Computed values

Calculations on an Os_Cu center in Cu (space group Fm-3m) with r2SCAN yield a relaxation volume (216-site supercell) of 3.8 Å³, a distance from the defect atom to the nearest Cu atom of 2.56 Å and a Bader charge of the Os defect atom of -0.42 e.

Calculations on the process IrH(PF3)2(g) + e⁻ → Ir(PF3)2(g) + H⁺(g) + 2e⁻ with ωB97M-V//ωB97X-D3(BJ) (remark: not checked against measurements) yield a thermochemical threshold energy at 0 K of 16.71 eV.